Calculated properties

* ordered IrGe0.25Si0.75 in R3: MACE-MPA-0 (machine-learned potential) B_0 272 GPa
* CdMnTi2O6 in R-3, 100% unlike-species pairs, R-3 ordering: SevenNet-l3i5 (machine-learned potential) B_0 149 GPa